Computed values

Q: What does r²SCAN+rVV10 give for Cu2HgI3Br [Cm]?
A: The number of 3d electrons per copper atom in filled states is 9.9, the DOS-weighted average of E − E_VBM over occupied Cu 3d states is -1.29 eV, the number of 5d electrons per mercury atom in filled states is 10, the DOS-weighted average of E − E_VBM over occupied Hg 5d states is -7.25 eV, the number of 5p electrons per iodine atom in filled states is 5.4 and the DOS-weighted average of E − E_VBM over occupied I 5p states is -3.19 eV.

Task: estimate the r2SCAN result for Ga5PdRu4 [P4/mmm].
Answer: Pd-site Vzz -4.49 ×10²¹ V/m², asymmetry parameter of the electric field gradient at Pd 0.00, Pd quadrupolar coupling magnitude 71.7 MHz and highest Pd NQR frequency 21.5 MHz

Q: What does r²SCAN+rVV10 give for CuBiP2Se6 [R-3]?
A: The basal-plane hole effective mass is 1.8 m_0.

Q: What does r2SCAN give for Cu3AsS [P21/m]?
A: The resistivity × MFP, worst axis is 35.6 ×10⁻¹⁶ Ω m².

Task: estimate the r2SCAN result for VFe5Ni6 [C2/m].
Answer: distance between nearest nickel atoms 2.49 Å, distance between nearest iron atoms 2.50 Å and nearest-neighbour V–Fe distance 2.50 Å

Q: What does r²SCAN+U give for UCs3Cl6 [P21/c]?
A: The formation energy per atom is -2.30 eV per atom.

Q: What does r2SCAN give for tetragonal NbSrO3?
A: The real relative permittivity (n² − k²) at 633 nm is -1.4 and the dielectric loss factor ε″ at 633 nm wavelength is 0.44.

Task: estimate the r2SCAN result for Al3AgNi2 [P4/mmm].
Answer: mean atoms-in-molecules (AIM) basin volume for Ni 18.6 Å^3, mean atoms-in-molecules (AIM) basin volume for Ag 20.1 Å^3 and mean atoms-in-molecules (AIM) basin volume for Al 7.3 Å^3